{"formula": "bare (-111) surface of monoclinic HfO2", "case": "B atom (bonded to 3 F, and to O of the surface) of intact adsorbed BF3, coverage 0.76 per nm²", "xc": "r2SCAN ΔSCF on r2SCAN+rVV10 geometries", "remark": "not checked against measurements", "core-level B 1s binding-energy shift (relative to B bonded to 3 F in gaseous BF3) [eV]": -3.66, "initial-state part of the B 1s shift (relative to B bonded to 3 F in gaseous BF3) [eV]": -1.11, "final-state (screening) part of the B 1s shift (relative to B bonded to 3 F in gaseous BF3) [eV]": -2.55}
{"formula": "silylated SiO2 (α-cristobalite, (101) face) with 2.4 –OSi(CH₃)₃ and 2.4 residual OH per nm²", "case": "B atom (in BH3; bonded to 3 H, and to C and Si of the surface) of reacted BH3 (turned into CH6B (with CH3 from the slab, on Si)), coverage 0.61 per nm²", "xc": "HSE06 ΔSCF on r2SCAN+rVV10 geometries", "remark": "not checked against measurements; one of several forms of this termination; other products may be lower", "core-level B 1s binding-energy shift (relative to B bonded to 3 H in gaseous BH3) [eV]": -3.75}
{"formula": "zinc-blende boron nitride", "case": "complex formed by a C-for-B substitution and a C-for-N substitution, charge 0, atom: B with 3 N at 1.57 to 1.58 Å and 1 C at 1.58 Å, 1.6 Å from the defect", "xc": "PBEsol ΔSCF on r2SCAN geometries", "remark": "such values missed their lab check, which had only other elements", "core-level B 1s binding-energy shift (relative to the perfect crystal) [eV]": -1.10}
{"formula": "bare Mo(110)", "case": "B atom (bonded to 3 H, and to 3 Mo of the surface) of intact adsorbed BH3, coverage 0.89 per nm²", "xc": "RPBE ΔSCF on r2SCAN+rVV10 geometries", "remark": "not checked against measurements", "core-level B 1s binding-energy shift (relative to B bonded to 3 H in gaseous BH3, after adding the adsorbate-free surface's work function) [eV]": -5.05}